First-principles data

(100) triclinic TlSbS₂ surface, film 8.6 angstroms in thickness by sX-LDA => theoretical electronic band gap 1.54 eV [experiment: bulk TlSbS2 (P-1): band gap = 1.42 eV (thermal gap, conductivity vs temperature)]